Simulation summary

r²SCAN+U predicts that Al1 O4 W1 (space group #12) has a thermal-conductivity-weighted median phonon mean free path Λ50 at room temperature (Boltzmann transport, r2SCAN with Hubbard U) of 70.4 nm and a r2SCAN+U BTE mean phonon thermal conductivity at room temperature neglecting phonon-isotope scattering of 32.59 W/(m K).
r²SCAN+U gives Co1 Cs1 Ni2 O6 (space group #162) (temperature: 300) a thermal-conductivity-weighted median phonon mean free path Λ50 at room temperature (Boltzmann transport, r2SCAN with Hubbard U) of 63.1 nm.